First-principles data

[PET-OMAD-S (machine-learned potential)] ZnIn8 (I4/mmm, tetragonal): elastic constant C11 = 51.79 GPa, elastic constant C12 = 35.30 GPa, elastic constant C13 = 41.36 GPa, elastic constant C33 = 39.66 GPa, elastic constant C44 = 11.69 GPa